Computed values

Task: estimate the DFT-PBEsol result for Ta migration by the interstitial mechanism in wurtzite AlN in P63mc (path: the lowest for long-range travel within one plane, charge +2) (remark: not checked against measurements).
Answer: migration barrier 1.55 eV and migration volume (positive if pressure raises the barrier) -0.4 Å³

Task: estimate the RPBE on r2SCAN geometries result for Al migration by the vacancy mechanism in TiN in Fm-3m (on N's site, paired with a vacancy of N) (remark: not checked against measurements; activation energies built on it missed their lab check).
Answer: migration barrier (in all three dimensions) 1.91 eV and top of the highest hop in which the guest moves (above the lowest guest-vacancy pair) 1.18 eV

Q: What does RPBE give for Al_Zr–V_Zr defect complex in AlZr in Cmcm (remark: the same calculation in r2SCAN missed its lab check on diffusion in compounds; its lowest form is Al vacancy plus 2 × Al on Zr's site; a lower path may exist)?
A: The migration barrier (along b) is 1.88 eV, the activation energy of diffusion, formation plus migration (along b, stoichiometric crystal at 300 °C) is 5.48 eV and the saddle-point energy relative to the unreconstructed defect (along b) is 1.78 eV.

Q: What does DFT-PBEsol give for diffusion of the Sc vacancy along the coincidence interface of Al3Sc(111) with Ti(0001) (matched at 1:4 surface cells, rotated by 0°, Ti strained by -1.6% and -1.6%) (remark: the same calculation in r2SCAN missed its lab check; an idealized interface)?
A: The migration barrier (along [10-1]) is 2.21 eV, the migration barrier (along [-12-1]) is 2.21 eV, the migration barrier in the easiest direction minus the bulk's is -1.31 eV and the migration barrier in the easiest direction minus the bulk's, plus the segregation energy is -1.34 eV.

Q: What does HSE06 on r2SCAN geometries give for aluminum diffusing by the vacancy mechanism in TaN in P-6m2 (on N's site, paired with a vacancy of N) (remark: not checked against measurements; an upper bound; a hybrid on so coarse a k-mesh is unreliable in a metal; activation energies built on it missed their lab check)?
A: The migration barrier (within the (001) plane) is 4.38 eV.

Q: What does DFT (r2SCAN) give for interstitial tantalum (Ta_i) diffusion in wurtzite GaN in P63mc (path: the lowest for long-range travel within one plane, charge +2) (remark: not checked against measurements)?
A: The migration barrier is 1.20 eV.

Q: What does DFT-PBEsol give for diffusion of the Ir vacancy along the Σ5 (310)[001] symmetric tilt grain boundary in CsCl-type IrAl (remark: not checked against measurements)?
A: The migration barrier (along [001]) is 2.70 eV, the migration barrier (along [1-30]) is 3.63 eV, the migration barrier in the easiest direction minus the bulk's is -1.88 eV and the migration barrier in the easiest direction minus the bulk's, plus the segregation energy is -1.33 eV.

Task: estimate the r2SCAN+rVV10 result for diffusion of the Sc self-interstitial in bulk Al3Sc (remark: the same calculation in r2SCAN missed its lab check; the defect's lowest form includes an antisite, and might come apart; a path might leave an antisite behind).
Answer: migration barrier 0.80 eV